Compound & System & Theory & Remark & Segregation energy at the most stable site, relative to a substitutional site in bulk Cu (negative = favorable segregation) [eV] \\
\hline
fcc Cu Σ13 (320)[001] symmetric tilt grain boundary containing In & one impurity atom per 0.69 nm² & r2SCAN & this method missed its lab check & -0.96 \\